Computed values

We ran r2SCAN on a neutral O monovacancy in KBa$_3$Sr$_4$Ir$_4$Ta$_4$O$_{24}$ in #215 (in the oxygen-rich limit) and found that its defect formation energy is 4.22 eV.
When LuWN$_3$ in #11 is calculated with r2SCAN, the net moment is 0.00 μB/atom.
When CoSiN2 in Pna21 is calculated with r2SCAN+rVV10, the largest atomic moment is 2.27 μB, the magnetisation is 0.00 T and the lead of parallel spins over the best other order is -121 meV per magnetic atom.
When Rb3Ba4Ca8Si5As2 in P4/mmm is calculated with r2SCAN+rVV10, the density is 3.04 g/cm³, the energy above competing phases is 49 meV/atom, the cohesive energy is 3.33 eV/atom and the states at Fermi level is 0.07 per eV per atom.
When Ca$_3$InTe$_4$ in #221 is calculated with PBEsol, the volume is 30.9 Å³/atom.
We ran r2SCAN on Li$_2$SrGeS$_4$ in #121 and found that its shear modulus is 26 GPa and its Young's modulus is 64 GPa.
We ran r2SCAN on Cr3Se4 in Fd-3m and found that its density is 5.27 g/cm³, its energy above competing phases is 31 meV/atom, its cohesive energy is 3.73 eV/atom and its states at Fermi level is 0.28 per eV per atom. In the lab, Cr3Se4 (monoclinic, NiAs-related, C2/m) shows a density of 5.818 g/cm³ (X-ray density, X-ray diffraction).
We ran r2SCAN on ThGa2Si2 in P63/mmc and found that its net moment is 0.00 μB/atom.